Computed values

[r2SCAN+rVV10] In3Ga2Bi4 (space group #12): average atomic basin volume of indium from Bader analysis = 26.0 Å³, average atomic basin volume of gallium from Bader analysis = 20.4 Å³, average atomic basin volume of bismuth from Bader analysis = 33.3 Å³
[r2SCAN+U] CuAsTeO6 (space group #163): average atomic basin volume of copper from Bader analysis = 12.1 Å³, average atomic basin volume of arsenic from Bader analysis = 6.1 Å³, average atomic basin volume of tellurium from Bader analysis = 8.9 Å³, average atomic basin volume of oxygen from Bader analysis = 12.6 Å³
[DFT-r2SCAN] Ca3Ga3Al (space group #12): average atomic basin volume of calcium from Bader analysis = 15.7 Å³, average atomic basin volume of gallium from Bader analysis = 34.5 Å³, average atomic basin volume of aluminum from Bader analysis = 18.7 Å³
[DFT-r2SCAN] PdAg2Zn3 (space group #123): average atomic basin volume of palladium from Bader analysis = 17.0 Å³, average atomic basin volume of silver from Bader analysis = 17.8 Å³, average atomic basin volume of zinc from Bader analysis = 12.5 Å³
[DFT-r2SCAN] Ti2VNi (space group #123): average atomic basin volume of titanium from Bader analysis = 11.4 Å³, average atomic basin volume of vanadium from Bader analysis = 16.8 Å³, average atomic basin volume of nickel from Bader analysis = 17.9 Å³
[DFT-r2SCAN] MnFe5Ni6 (space group #65): average atomic basin volume of manganese from Bader analysis = 10.5 Å³, average atomic basin volume of iron from Bader analysis = 10.8 Å³, average atomic basin volume of nickel from Bader analysis = 12.0 Å³
[r2SCAN+rVV10] TlSrCl3 (space group #63): average atomic basin volume of thallium from Bader analysis = 30.9 Å³, average atomic basin volume of strontium from Bader analysis = 18.5 Å³, average atomic basin volume of chlorine from Bader analysis = 33.9 Å³
[DFT-r2SCAN] Sc2Mn4Zn3C3 (space group #15): average atomic basin volume of scandium from Bader analysis = 10.5 Å³, average atomic basin volume of manganese from Bader analysis = 10.7 Å³, average atomic basin volume of zinc from Bader analysis = 17.1 Å³, average atomic basin volume of carbon from Bader analysis = 10.9 Å³
[DFT-r2SCAN] Li2Pb3US6 (space group #12): average atomic basin volume of lithium from Bader analysis = 4.3 Å³, average atomic basin volume of lead from Bader analysis = 24.1 Å³, average atomic basin volume of uranium from Bader analysis = 19.7 Å³, average atomic basin volume of sulfur from Bader analysis = 31.0 Å³
[DFT-r2SCAN] MgRhAu2 (space group #123): average atomic basin volume of magnesium from Bader analysis = 5.3 Å³, average atomic basin volume of rhodium from Bader analysis = 18.3 Å³, average atomic basin volume of gold from Bader analysis = 20.3 Å³
[DFT-r2SCAN] LaIr2GaGe (space group P4/nmm): average atomic basin volume of lanthanum from Bader analysis = 20.2 Å³, average atomic basin volume of iridium from Bader analysis = 22.6 Å³, average atomic basin volume of gallium from Bader analysis = 13.8 Å³, average atomic basin volume of germanium from Bader analysis = 14.4 Å³
[DFT-r2SCAN] Ca2RhIn8 (space group #123): average atomic basin volume of calcium from Bader analysis = 14.3 Å³, average atomic basin volume of rhodium from Bader analysis = 22.0 Å³, average atomic basin volume of indium from Bader analysis = 26.8 Å³
[DFT-r2SCAN] Ba3Al2SnGe (space group #44): average atomic basin volume of barium from Bader analysis = 32.0 Å³, average atomic basin volume of aluminum from Bader analysis = 23.8 Å³, average atomic basin volume of tin from Bader analysis = 50.1 Å³, average atomic basin volume of germanium from Bader analysis = 45.1 Å³
[DFT-r2SCAN] Ti6NiIn2 (space group P-62m): average atomic basin volume of titanium from Bader analysis = 13.8 Å³, average atomic basin volume of nickel from Bader analysis = 21.3 Å³, average atomic basin volume of indium from Bader analysis = 27.7 Å³
[DFT-r2SCAN] Sc2TiB6 (space group P6/mmm): average atomic basin volume of scandium from Bader analysis = 9.0 Å³, average atomic basin volume of titanium from Bader analysis = 9.1 Å³, average atomic basin volume of boron from Bader analysis = 9.7 Å³
[DFT-r2SCAN] FeNi3Pd (space group #2): average atomic basin volume of iron from Bader analysis = 10.4 Å³, average atomic basin volume of nickel from Bader analysis = 11.2 Å³, average atomic basin volume of palladium from Bader analysis = 14.8 Å³
[r2SCAN+rVV10] stannous fluoborate (space group #12): average atomic basin volume of tin from Bader analysis = 18.5 Å³, average atomic basin volume of boron from Bader analysis = 1.0 Å³, average atomic basin volume of fluorine from Bader analysis = 13.3 Å³
[r2SCAN+U] Sr3Cu2RuO9 (space group #164): average atomic basin volume of strontium from Bader analysis = 15.4 Å³, average atomic basin volume of copper from Bader analysis = 7.3 Å³, average atomic basin volume of ruthenium from Bader analysis = 9.0 Å³, average atomic basin volume of oxygen from Bader analysis = 11.8 Å³
[DFT-r2SCAN] VNiP2 (space group Pnma): average atomic basin volume of vanadium from Bader analysis = 8.9 Å³, average atomic basin volume of nickel from Bader analysis = 10.3 Å³, average atomic basin volume of phosphorus from Bader analysis = 14.9 Å³
[r2SCAN+U] La3VO6 (space group Cmc21): average atomic basin volume of lanthanum from Bader analysis = 18.9 Å³, average atomic basin volume of vanadium from Bader analysis = 10.3 Å³, average atomic basin volume of oxygen from Bader analysis = 15.5 Å³
[DFT-r2SCAN] dicalcium diborate (space group #2): average atomic basin volume of calcium from Bader analysis = 11.8 Å³, average atomic basin volume of boron from Bader analysis = 1.6 Å³, average atomic basin volume of oxygen from Bader analysis = 16.5 Å³
[r2SCAN+rVV10] C4H6CuO5 (space group Pmn21): average atomic basin volume of copper from Bader analysis = 10.0 Å³, average atomic basin volume of hydrogen from Bader analysis = 4.5 Å³, average atomic basin volume of carbon from Bader analysis = 6.8 Å³, average atomic basin volume of oxygen from Bader analysis = 15.0 Å³
[DFT-r2SCAN] Pd2Cu3 (space group #12): average atomic basin volume of palladium from Bader analysis = 15.4 Å³, average atomic basin volume of copper from Bader analysis = 11.3 Å³
[DFT-r2SCAN] Ti2Si (space group #62): average atomic basin volume of titanium from Bader analysis = 11.8 Å³, average atomic basin volume of silicon from Bader analysis = 22.0 Å³